{"compound": "ScTiRu", "space_group": "P-62m", "method": "HSE", "theoretical bandgap [eV]": 0.0}
{"compound": "chalcopyrite MgSiAs2", "space_group": "I-42d", "system": "at 0.5 gigapascals", "method": "GGA-PBEsol", "minimum optical phonon frequency ω_min at the Γ point (imaginary modes negative) [cm⁻¹]": 69.66}
{"compound": "SrPd2SiAs", "space_group": "I4mm", "system": "on the lattice of SrPd2SiP", "method": "DFT-LDA", "density of states within about 0.2 eV of the Fermi energy [states/eV per atom]": 0.435}
{"compound": "Pd5In", "space_group": "R32", "method": "PET-OMat-S (machine-learned potential)", "remark": "without LO-TO splitting", "maximum zone-center phonon frequency (no LO-TO splitting) [cm⁻¹]": 189}
{"compound": "NaCa2BiO", "space_group": "P4/mmm", "method": "r²SCAN", "Tr(κL)/3 at 300 K [W m-1 K-1]": 3.964, "in-plane (⊥ c) lattice thermal conductivity at 300 K [W m-1 K-1]": 4.146, "lattice thermal conductivity parallel to c (300 K) [W m-1 K-1]": 3.601, "isotropic average of the lattice thermal conductivity tensor at 300 K in the absence of isotopic disorder [W m-1 K-1]": 3.990}
{"compound": "Na2Bi2O2SSe", "space_group": "P4mm", "system": "+0.75% uniaxial strain along [001]", "method": "BLYP", "atomic volume [Å3/atom]": 21}
{"compound": "GaB3PAs3", "space_group": "Cm", "method": "HSE", "density ρ [g/cm^3]": 4.925, "average distance from each atom to its closest neighbor [Å]": 2.073, "lattice constant a [Å]": 11.58, "b-axis length [Å]": 3.462, "c-axis lattice parameter [Å]": 6.109, "angle between the a and c axes of the conventional cell [degrees]": 99.77}
{"compound": "Ga6P2As3Sb", "space_group": "P-4m2", "system": "+1% (001) biaxial strain", "method": "AK13", "theoretical smallest direct gap [eV]": 1.214}
{"compound": "MgAg2SnSe4", "space_group": "P-42m", "method": "vdW-DF-cx", "density of states within about 0.2 eV of the Fermi energy [states/eV per atom]": 0.080}
{"compound": "TlPS2TeSe", "space_group": "P1", "method": "PET-OMAD-S (machine-learned potential)", "minimum optical phonon frequency ω_min at the Γ point (imaginary modes negative) [cm⁻¹]": 55.95}
{"compound": "Cu2GeS2Se", "space_group": "Imm2", "system": "-1% biaxial strain in the (001) plane", "method": "MACE-MPA-0 (machine-learned potential)", "strain energy Es [meV atom⁻¹]": 0.934, "mean in-plane stress σ∥ (positive = tensile) [GPa]": -0.760}
{"compound": "ordered Ga0.25Al0.75N", "space_group": "P-4m2", "system": "-1% (100) biaxial strain", "method": "PET-OMat-S (machine-learned potential)", "Tr(κL)/3 at 300 K [W m-1 K-1]": 116.4, "in-plane (⊥ c) lattice thermal conductivity at 300 K [W m-1 K-1]": 141.7, "lattice thermal conductivity parallel to c (300 K) [W m-1 K-1]": 65.74, "isotropic average of the lattice thermal conductivity tensor at 300 K in the absence of isotopic disorder [W m-1 K-1]": 120.9}
{"compound": "ZrPd5", "space_group": "Cmmm", "method": "EAM (force field)", "atomic volume [Å3/atom]": 16}
{"compound": "SrLaAu2Sn2", "space_group": "C2/m", "method": "r²SCAN", "remark": "doubtful: it relaxed to a cell whose proportions differ from the given one's by over 8%", "theoretical bandgap [eV]": 0.0}
{"compound": "Cs2ZnCl3F2", "space_group": "Amm2", "method": "optB88-vdW", "atomic volume [Å3/atom]": 26}
{"compound": "SrSn4Se5", "space_group": "Immm", "system": "-1% [010] uniaxial strain", "method": "r²SCAN", "remark": "without LO-TO splitting", "maximum zone-center phonon frequency (no LO-TO splitting) [cm⁻¹]": 190}
{"compound": "Au3Ag2", "space_group": "I4/mmm", "method": "r2SCAN+SOC", "remark": "doubtful", "density of states within about 0.2 eV of the Fermi energy [states/eV per atom]": 0.225}
{"compound": "K3P", "space_group": "P6_3/mmc", "method": "GGA-PBEsol", "atomic volume [Å3/atom]": 34}
{"compound": "La2PtCu", "space_group": "Amm2", "system": "-2.4% biaxial strain in the (100) plane", "method": "DFT-LDA", "density of states within about 0.2 eV of the Fermi energy [states/eV per atom]": 0.922, "⟨vF⟩ [10⁵ m/s]": 3.775}
{"compound": "L12 TaAl3", "method": "r²SCAN", "remark": "without LO-TO splitting", "maximum zone-center phonon frequency (no LO-TO splitting) [cm⁻¹]": 346}
{"compound": "TiRh7", "space_group": "Fm-3m", "system": "+3% (001) biaxial strain", "method": "DFT-LDA", "density of states within about 0.2 eV of the Fermi energy [states/eV per atom]": 0.911, "strain energy Es [meV atom⁻¹]": 31.99, "mean in-plane stress σ∥ (positive = tensile) [GPa]": 12.22}
{"compound": "MgInAlO4", "space_group": "R3m", "method": "r2SCAN+rVV10", "atomic volume [Å3/atom]": 11}
{"compound": "La4Se3SCl4", "space_group": "Pm", "system": "-1.2% (001) biaxial strain", "method": "M08-HX", "theoretical bandgap [eV]": 4.4}
{"compound": "Ag2CuIn", "space_group": "Pmmm", "method": "HISS", "density of states within about 0.2 eV of the Fermi energy [states/eV per atom]": 0.218, "⟨vF⟩ [10⁵ m/s]": 14.57}
{"compound": "Au2N2C2SO", "space_group": "Pm", "system": "+1% (001) biaxial strain", "method": "PET-OMat-S+D3(BJ) (machine-learned potential)", "minimum optical phonon frequency ω_min at the Γ point (imaginary modes negative) [cm⁻¹]": 64.71}
{"compound": "Pt5Al", "space_group": "Cmmm", "method": "GGA-PBEsol", "remark": "without LO-TO splitting", "maximum zone-center phonon frequency (no LO-TO splitting) [cm⁻¹]": 253}
{"compound": "Pb4HgSe2Te3", "space_group": "R3m", "method": "GGA-PBEsol", "remark": "without LO-TO splitting", "maximum zone-center phonon frequency (no LO-TO splitting) [cm⁻¹]": 132}
{"compound": "SrZn2Cl4F2", "space_group": "C2/m", "method": "MS0", "remark": "doubtful: it includes the strain energy of another functional's geometry", "formation enthalpy [eV atom⁻¹]": -2.0}
{"compound": "YCo2Ge2", "space_group": "I4/mmm", "system": "-3% (001) biaxial strain", "method": "r²SCAN", "density of states within about 0.2 eV of the Fermi energy [states/eV per atom]": 0.376, "strain energy Es [meV atom⁻¹]": 23.31, "mean in-plane stress σ∥ (positive = tensile) [GPa]": -8.453}
{"compound": "Ga2BAs3", "space_group": "Imm2", "system": "on the lattice of Ga2BP3", "method": "r²SCAN", "remark": "without LO-TO splitting", "maximum zone-center phonon frequency (no LO-TO splitting) [cm⁻¹]": 703}
{"compound": "Sn3SSe5", "space_group": "P3m1", "method": "DFT-LDA", "reciprocal of the direction-averaged inverse hole effective mass [m_0]": 0.480}
{"compound": "YAl2S3", "space_group": "P-3m1", "method": "r²SCAN", "remark": "without LO-TO splitting", "maximum zone-center phonon frequency (no LO-TO splitting) [cm⁻¹]": 351}